Q: What does r²SCAN give for Ir1 La1 Zn2 (No. 63)?
A: The CIELAB lightness L* is 77, the CIELAB red-green coordinate a* is 2, the yellowness (b*) is 3 and the C* is 4.

Q: What does r²SCAN+U give for BaCe2O4 (Pnma)?
A: The atomic volume is 17.5 Å3/atom.